Computed values

[DFT (PBEsol)] Cs2SnPbI6 in P4/mmm: energy of mixing from CsSnI3 and CsPbI3 in the Pm-3m structure = 0.841 meV/atom